Computed values

compound  case  functional  remark  electric quadrupole interaction constant C_Q(⁶⁷Zn) [MHz]
amorphous Ga-Zn oxide (Ga:Zn = 2:1)  Zn atom (bonded to 4 O at 1.95 to 2.09 Å), defect-free, quenched sample 5  r²SCAN with semicore states  such values missed their lab check; a learned potential made the glass  22.5
non-crystalline In–Ga–Zn oxide with [In]:[Ga]:[Zn] = 1:3:6  Zn atom (bonded to 4 O; 3.93 Å from the defect) at an O vacancy holding one H (charge +1; as H on metal; the missing O was bonded to 1 Ga and 2 Zn; nearest metals Zn at 1.8 Å, Ga at 1.8 Å, Ga at 2.8 Å, Zn at 2.9 Å and Zn at 3.4 Å)  LAK on r²SCAN geometries  such values missed their lab check; a learned potential made the glass  -24.6